{"formula": "In4Al2Sb3As3", "sg": "P-4m2", "xc": "PET-MAD-S 1.6 (machine-learned potential)", "volume per atom [Å^3/atom]": 29.7}
{"formula": "Sc2FeAl4Si2", "sg": "I4/mmm", "xc": "LDA", "average DOS within approximately ±0.2 eV of the Fermi level [states/eV per atom]": 0.439}